Calculated properties

Compound; Space group; System; Theory; Calculated smallest direct gap [eV]
carbon bisulfide (CS2); P42/mnm; under biaxial strain of +0.75% in the (001) plane; DD-RSH-CAM; 5.946